Formula & Space group & Method & Superconducting temperature by anisotropic Eliashberg theory in r2SCAN [K] \\
\hline
Nb$_6$PdPt & Pm$\bar{3}$, no. 200 & anisotropic Eliashberg theory in r2SCAN & 11.7 \\
Ba4Nb4O11 & P4/mmm & anisotropic Eliashberg theory in r2SCAN & 0.0 \\
Ir$_3$Si$_2$ & P$\bar{3}$m1, no. 164 & anisotropic Eliashberg theory in r2SCAN & 0.0 \\
Ti$_2$TaSn & Cmcm, no. 63 & anisotropic Eliashberg theory in r2SCAN & 1.3 \\
La4Ni3Sn4 & R3 & anisotropic Eliashberg theory in r2SCAN & 3.8 \\
Ti$_2$AsTe$_2$ & R$\bar{3}$m, no. 166 & anisotropic Eliashberg theory in r2SCAN & 0.0 \\
Ti$_4$ZnGa$_5$ & P4/m, no. 83 & anisotropic Eliashberg theory in r2SCAN & 0.0 \\
Ru3Pt & P-6m2 & anisotropic Eliashberg theory in r2SCAN & 0.8 \\
YCoGa$_3$Ge & I4mm, no. 107 & anisotropic Eliashberg theory in r2SCAN & 0.0 \\